First-principles data

Ba2SrAl2Si2 (Immm) was studied in r²SCAN, where its ρ × λ (worst axis) equals 494 ×10⁻¹⁶ Ω m². Pt3PdSr2Si4 (No. 115) was studied in r²SCAN, where its ρ × λ (worst axis) equals 45.1 ×10⁻¹⁶ Ω m². Within r²SCAN, ordered SrIn1.5Al0.5 (No. 8) is found to have a ρ × λ (worst axis) of 60.9 ×10⁻¹⁶ Ω m². Within r²SCAN, CuNiLa (No. 51) is found to have a ρ × λ (worst axis) of 22.0 ×10⁻¹⁶ Ω m².